Calculated properties

| compound | symmetry | case | method | remark | result |
|---|---|---|---|---|---|
| rutile-structured TiO2 with 1 aluminum substituted for titanium and 1 interstitially incorporated hydrogen per 8 formula units | - | fully strained single-domain (110) epilayer on SnO2, lowest-energy configuration sampled, SG P1, axes as in ideal rutile, a ≤ b, at 0 K and constant strain | r2SCAN+rVV10 with PBEsol's Born charges and ε∞ | this method missed its lab check; the cell is polar, so this may be a frozen ferroelectric's response; undoped rutile TiO2 comes out much too soft | lowest principal static permittivity 46.3; middle principal static permittivity 51.5; highest principal static permittivity 67.0 |
| non-crystalline SiBCN with 8 atom % H (represented by Si28B24N54C8H10) | - | reaction Si-C + HF → Si-F + H-C of one molecule with one Si-C bond, at one 1.9 Å bond picked for a low transition state, with the attacked Si bonded to 3 N and 1 C, and the leaving C to 2 B and 2 Si at angles of 91°, 109° and 118° to the bond, before the molecule comes | r2SCAN+rVV10 | the glass is a bond-switching model | Bader charge of the attacked Si 2.98 e; Bader charge of the leaving C -2.61 e |
| HF-treated ZnO(10-10) (wurtzite, bare before treatment, 4.5 molecules adsorbed per nm²) | - | 1.34 nm² surface cell | r2SCAN+rVV10 | a rebuilt layer, which a real surface needn't reach | mean Bader charge before the modification (surface Zn bonded to 1 F of the added atoms) 1.27 e; mean Bader charge after the modification (surface Zn bonded to 1 F of the added atoms) 1.33 e; mean length of the intact back bonds to O before the modification (surface Zn bonded to 1 F of the added atoms) 1.932 Å; mean length of the intact back bonds to O after the modification (surface Zn bonded to 1 F of the added atoms) 1.953 Å |
| layer of Cl adatoms on the (100) surface of TiN with mixed N-Ti termination | - | surface cell area 1.07 nm² | RPBE//rev-vdW-DF2 | not checked against measurements; a forced packing, past saturation | mean formation energy per adsorbate (13.0 per nm², against Cl2(g)) -0.68 eV; mean formation energy per adsorbate (14.9 per nm², against Cl2(g)) -0.10 eV |
| charge-compensated Al/Y co-doped polar orthorhombic ZrO2 (Pca2_1) with Al on 3.12% and Y on 3.12% of cation sites and vacancies on 1.56% of O sites | - | zero pressure, single Zr30AlYO63 SQS realization, uniform (no nucleation or domain walls) switching through the tetragonal phase | GGA-PBEsol | not checked against measurements | switching barrier 24.4 meV per formula unit; energy of the reversed state relative to the start, with the dopants left in place 9.0 meV per formula unit; spontaneous polarization (half the charge switched along c) 47.5 μC/cm² |
| amorphous InGaZnO4 | - | In atom (bonded to 4 O and 1 H; to 5 O without the defect; 1.87 Å from the defect) at an O vacancy holding one H (charge +1; as H on metal; the missing O was bonded to 2 In and 2 Zn; nearest metals Zn at 1.9 Å, In at 2.0 Å, In at 2.4 Å, Zn at 2.5 Å and Zn at 3.8 Å) | r²SCAN | such values missed their lab check, which had only other elements; a learned potential made the glass | quadrupole coupling C_Q of ¹¹⁵In 288 MHz; field-gradient asymmetry η 0.36 |
| aqueous [TiCl(OH)3(H2O)2] | - | distorted octahedral, singlet | ωB97M-V/SMD//B3LYP-D4 with no outer waters | - | HOMO energy -10.244 eV; LUMO energy (may be a diffuse state) 0.368 eV; continuum solvation energy -152.0 kJ/mol; dipole moment 12.75 D |
| RuAl | Pm-3m | randomly placed Al atoms on Ru sites, 11.8 per 100 lattice sites, or 24% of the Ru sites | GGA-PBEsol | - | shortest distance from Ru to the nearest Ru 2.92 Å; shortest distance from Ru to the nearest Al 2.42 Å; shortest distance from Al to the nearest Al 2.55 Å |
| amorphous oxide with a metal composition of In:Ga:Zn = 4:1:1 | - | O atom (bonded to 4 In; 3.44 Å from the defect) at an O vacancy holding two H (charge 0; as two H on metals; the missing O was bonded to 3 In and 1 Ga; nearest metals In at 2.2 Å, In at 2.2 Å, In at 2.2 Å, Ga at 2.3 Å and In at 3.1 Å) | r²SCAN | not checked against measurements; a learned potential made the glass; with the core hole its sign may differ | initial-state O 1s binding-energy shift (relative to its element's mean in the defect-free film) -0.32 eV; initial-state O 1s binding-energy shift (relative to the same atom without the defect) -0.05 eV |
| zinc blende AlN with Zn on 12.5% of the cation sites and compensating vacancies on 4.17% of the N sites | - | stress-free, one quasi-random Al42Zn6N46 cell | HSE06 on r2SCAN+rVV10 geometries | not checked against measurements | energy relative to the wurtzite phase 77.0 meV per formula unit |
| wurtzite aluminum nitride | - | C interstitial defect (C_i), M_tot = 0 μ_B at q = +4, M_tot = 1 μ_B at q = +3 | HISS + one-dimensional multiphonon theory with HSE06 coupling | one charge is never the lowest (negative U); the same atoms are lower as another defect; an unsure charge correction; the repulsion is overstated; such values missed their lab check badly, and real capture can be far faster | direct multiphonon capture cross-section at 300 K (hole capture at charge +3) 2e-23 cm² |
| Si substituting for one Ru atom 2.3 Å beneath the stepped Ru(10-15) surface | - | - | rev-vdW-DF2 | - | height of Si above the clean surface's top atoms -2.36 Å; displacement of Si from the lattice site 0.07 Å; distance from Si to the nearest Ru 2.49 Å; Bader charge of Si 0.62 e; largest displacement of a host atom 0.14 Å |
| gas-phase protolysis Si(CH3)3(N(CH3)2) + N2H4 → Si(CH3)3(NHNH2) + HN(CH3)2 | - | - | ωB97X-D3(BJ) | - | Si-N distance (new bond in the first product) 1.74 Å; Si-N Mayer bond order (new bond in the first product) 1.11; Hirshfeld charge on the Si in the first product 0.41 e; H-N distance (new bond in the second product) 1.01 Å; H-N Mayer bond order (new bond in the second product) 0.98 |
| (Mg, Zr)-codoped w-GaN with Mg on 25% and Zr on 25% of cation sites | - | 0 GPa, Ga24Mg12Zr12N48 quasirandom supercell, single configuration | GGA-PBEsol | not checked against measurements | electromechanical coupling kt² 25.0 % |
| amorphous In-Ga-Zn oxide (In:Ga:Zn = 1:1:4) | - | O atom (bonded to 4 Zn; 3.74 Å from the defect) at interstitial H (charge +1; as a hydroxyl; nearest metals Zn at 2.3 Å, Zn at 2.4 Å, Zn at 2.4 Å, Zn at 2.6 Å and Zn at 2.7 Å) | r²SCAN | not checked against measurements; a learned potential made the glass; includes a lasting rearrangement of the glass; without the cell's charged background, about 0.2 eV higher per unit of positive charge; with the core hole its sign may differ | initial-state O 1s binding-energy shift (relative to its element's mean in the defect-free film) 0.21 eV; initial-state O 1s binding-energy shift (relative to the same atom without the defect) -0.06 eV |
| Si44N62H26 supercell representing amorphous SiN:H with 20 at% H | - | one Ar atom, transition state at the bottleneck of one cell, ring of 7 Si and 7 N atoms, centered 1.12 Å from the nearest atom of the unperturbed glass, shortest contact Ar–H 2.01 Å | r2SCAN+rVV10 | the glass is a bond-switching model | Bader charge of Ar -0.04 e; largest displacement of an atom of the glass 2.50 Å; strain energy of the glass 3.82 eV; strain energy that stays once the gas is removed 0.15 eV |